DFT results

[GGA-PBEsol] Ga4AlN3P2 [R3m], (11-20) surface, 6.8 Å film: ionisation energy = 5.31 eV
[GGA-PBE] TiSi2, (001) film, about 11 Å thick: mean density of states in a window of roughly ±0.2 eV centred on EF = 0.556 states/eV per atom
[GGA-PBE] Al₃Ga₃As₂PSb₃ [P31m]: average volume per atom = 26.1 Å³ per atom
[GGA-PBEsol] Zr2TiSnS8, sheet: average nearest-neighbor distance ⟨dNN⟩ = 2.486 Å, thickness between the outermost atoms = 3.148 Å, unit cell dimension a = 3.570 Å, b = 12.44 Å, Zr–neighbour distance averaged over the 6 closest atoms = 2.544 Å
[SevenNet-l3i5 (machine-learned potential)] GeSiO4 [P21], (001) surface, 14.0 Å film: E_surf = 1.42 J/m2
[GGA-PBEsol] Hf₄SiGe₃O₁₆ [P4̄3m]: electron band mass = 0.73 mₑ
[RPBE] NbTaLiNaO₆ [R3]: formation enthalpy = -2.48 eV/atom
[RPBE+D3(BJ)] Sb₄SeTe₅ [Cm], freestanding sheet, 2-layer-thick film (remark: doubtful): electron affinity χ = 4.47 eV